Calculated properties

[DFT (r2SCAN)] Ho4Mn3RuSi4 in P-4m2: spectral bandwidth of optical hyperbolicity = 0.00 eV, CIE 1976 a,b chroma = 5, L* value = 74.5, a* = 3, b* = 4, plasma energy (minimum over polarisation directions) = 1.50 eV
[DFT (r2SCAN)] MoAlB MAB phase: spectral bandwidth of optical hyperbolicity = 0.04 eV, CIE 1976 a,b chroma = 5, L* value = 73, a* = -1, b* = -4, plasma energy (minimum over polarisation directions) = 1.77 eV
[DFT (r2SCAN)] Al10 Fe2 Lu1 in Cmcm: spectral bandwidth of optical hyperbolicity = 0.00 eV, CIE 1976 a,b chroma = 1, L* value = 82, a* = 1, b* = 0.0, plasma energy (minimum over polarisation directions) = 1.72 eV
[DFT (r2SCAN)] Ga1 Mg1 Nd1 in P-62m: spectral bandwidth of optical hyperbolicity = 0.00 eV, CIE 1976 a,b chroma = 8, L* value = 82, a* = -4, b* = 7, solar absorptance α_s (flat surface) = 41 %
[DFT (r2SCAN)] Mo1 Ni1 Ti3 in Cmcm: spectral bandwidth of optical hyperbolicity = 0.00 eV, CIE 1976 a,b chroma = 2, L* value = 82, a* = 2, b* = 1, plasma energy (minimum over polarisation directions) = 2.01 eV
[DFT (r2SCAN)] Co2MnAl in Fm-3m: spectral bandwidth of optical hyperbolicity = 0.00 eV, CIE 1976 a,b chroma = 8, L* value = 74, a* = 0.00, b* = -8, plasma energy (minimum over polarisation directions) = 2.31 eV
[DFT (r2SCAN)] Hf2 N4 Sc3 in P-3m1: spectral bandwidth of optical hyperbolicity = 0.00 eV, CIE 1976 a,b chroma = 26, L* value = 80, a* = 1, b* = 26, plasma energy (minimum over polarisation directions) = 2.28 eV
[DFT (r2SCAN)] Ni1 Si3 Tm3 in C2/m: spectral bandwidth of optical hyperbolicity = 0.00 eV, CIE 1976 a,b chroma = 2, L* value = 72, a* = -2, b* = 0.0, plasma energy (minimum over polarisation directions) = 2.17 eV
[r2SCAN+rVV10] Pt4 Si1 in P4/nmm: spectral bandwidth of optical hyperbolicity = 0.00 eV, CIE 1976 a,b chroma = 5, L* value = 80, a* = 2, b* = 5, plasma energy (minimum over polarisation directions) = 4.42 eV
[DFT (r2SCAN)] C3 Hf1 Nb2 in P-3m1: spectral bandwidth of optical hyperbolicity = 0.00 eV, CIE 1976 a,b chroma = 8, L* value = 64, a* = 8, b* = 0.0, plasma energy (minimum over polarisation directions) = 4.82 eV
[DFT (r2SCAN)] Mn2 Pd5 Zn1 in Pbam: spectral bandwidth of optical hyperbolicity = 0.00 eV, CIE 1976 a,b chroma = 3, L* value = 81.5, a* = -3, b* = -1, plasma energy (minimum over polarisation directions) = 4.34 eV
[DFT (r2SCAN)] N1 Sc2 in I4₁/amd: spectral bandwidth of optical hyperbolicity = 0.00 eV, CIE 1976 a,b chroma = 1, L* value = 64, a* = 1, b* = 0.0, plasma energy (minimum over polarisation directions) = 2.22 eV
[DFT (r2SCAN)] C2 Ga1 Nb3 in P6₃/mmc: spectral bandwidth of optical hyperbolicity = 0.00 eV, CIE 1976 a,b chroma = 7, L* value = 82.2, a* = -1, b* = 7, plasma energy (minimum over polarisation directions) = 1.99 eV
[DFT (r2SCAN)] Sc3Rh2Ga9 in Immm: spectral bandwidth of optical hyperbolicity = 0.00 eV, CIE 1976 a,b chroma = 4, L* value = 80, a* = -2, b* = 3.5, plasma energy (minimum over polarisation directions) = 2.76 eV
[r2SCAN+rVV10] Ba1 Bi1 Sn2 in Cm: spectral bandwidth of optical hyperbolicity = 0.00 eV, CIE 1976 a,b chroma = 2, L* value = 82.5, a* = 0.00, b* = 2, plasma energy (minimum over polarisation directions) = 2.43 eV
[DFT (r2SCAN)] Ni2 Sc1 Sn2 Ti1 in R3m: spectral bandwidth of optical hyperbolicity = 0.00 eV, CIE 1976 a,b chroma = 2, L* value = 76, a* = -2, b* = 1, plasma energy (minimum over polarisation directions) = 2.14 eV
[DFT (r2SCAN)] Ca7 O2 Sb3 in Cmmm: spectral bandwidth of optical hyperbolicity = 0.00 eV, CIE 1976 a,b chroma = 5, L* value = 60, a* = -2, b* = -4, plasma energy (minimum over polarisation directions) = 1.14 eV
[DFT (r2SCAN)] Al1 Cu1 Sm1 in P-62m: spectral bandwidth of optical hyperbolicity = 0.00 eV, CIE 1976 a,b chroma = 2, L* value = 78.5, a* = -1, b* = 2, plasma energy (minimum over polarisation directions) = 2.65 eV
[DFT (r2SCAN)] Cu1 Mg3 Sc4 in P4/mmm: spectral bandwidth of optical hyperbolicity = 0.00 eV, CIE 1976 a,b chroma = 4, L* value = 79, a* = 1, b* = 3, plasma energy (minimum over polarisation directions) = 2.46 eV
[r2SCAN+rVV10] Cu2 Se1 Sn1 Te3 Zn1 in Cm: spectral bandwidth of optical hyperbolicity = 0.00 eV, CIE 1976 a,b chroma = 4, L* value = 62, a* = -3, b* = -2, solar absorptance α_s (flat surface) = 68 %
[DFT (r2SCAN)] Bi2 Sc5 in Cmcm: spectral bandwidth of optical hyperbolicity = 0.00 eV, CIE 1976 a,b chroma = 3, L* value = 67.7, a* = 3, b* = -2, plasma energy (minimum over polarisation directions) = 0.81 eV
[DFT (r2SCAN)] N4 Si1 Ta3 in Pm-3m: spectral bandwidth of optical hyperbolicity = 0.00 eV, CIE 1976 a,b chroma = 6, L* value = 87, a* = 1, b* = 6, plasma energy (minimum over polarisation directions) = 8.97 eV
[DFT (r2SCAN)] tetragonal yttrium disilicide: spectral bandwidth of optical hyperbolicity = 0.00 eV, CIE 1976 a,b chroma = 7, L* value = 84, a* = -1, b* = 7, plasma energy (minimum over polarisation directions) = 5.36 eV
[DFT (r2SCAN)] Sn1 Ta1 Ti2 in Cmcm: spectral bandwidth of optical hyperbolicity = 0.00 eV, CIE 1976 a,b chroma = 4, L* value = 76, a* = 0.00, b* = 4, plasma energy (minimum over polarisation directions) = 2.79 eV
[DFT (r2SCAN)] B6 Ni20 Zn3 in Fm-3m: spectral bandwidth of optical hyperbolicity = 0.00 eV, CIE 1976 a,b chroma = 13, L* value = 81, a* = 0.00, b* = 13, plasma energy (minimum over polarisation directions) = 2.52 eV
[DFT (r2SCAN)] Ge3 Sc5 in P6₃/mcm: spectral bandwidth of optical hyperbolicity = 0.00 eV, CIE 1976 a,b chroma = 4, L* value = 76, a* = -1, b* = 4, plasma energy (minimum over polarisation directions) = 1.72 eV
[DFT (r2SCAN)] Mo4 N3 in Imm2: spectral bandwidth of optical hyperbolicity = 0.00 eV, CIE 1976 a,b chroma = 4, L* value = 78.5, a* = -1, b* = 4, plasma energy (minimum over polarisation directions) = 3.10 eV
[DFT (r2SCAN)] Ca5GeSi2 in I4/mcm: spectral bandwidth of optical hyperbolicity = 0.00 eV, CIE 1976 a,b chroma = 7, L* value = 75.2, a* = -7, b* = -2, solar absorptance α_s (flat surface) = 57 %
[DFT (r2SCAN)] Li2IrIn in F-43m: spectral bandwidth of optical hyperbolicity = 0.00 eV, CIE 1976 a,b chroma = 6, L* value = 84, a* = 1, b* = 6, plasma energy (minimum over polarisation directions) = 6.14 eV
[DFT (r2SCAN)] ScTi2N2 in R-3m: spectral bandwidth of optical hyperbolicity = 0.00 eV, CIE 1976 a,b chroma = 7, L* value = 71, a* = 3, b* = 7, plasma energy (minimum over polarisation directions) = 3.02 eV
[DFT (r2SCAN)] Lu1 Pt2 Si2 in I4/mmm: spectral bandwidth of optical hyperbolicity = 0.00 eV, CIE 1976 a,b chroma = 4, L* value = 76, a* = 1, b* = 4, plasma energy (minimum over polarisation directions) = 4.80 eV
[r2SCAN+rVV10] La10Sn4O3 in I4/mmm: spectral bandwidth of optical hyperbolicity = 0.00 eV, CIE 1976 a,b chroma = 6, L* value = 73.7, a* = 2, b* = 5, plasma energy (minimum over polarisation directions) = 1.91 eV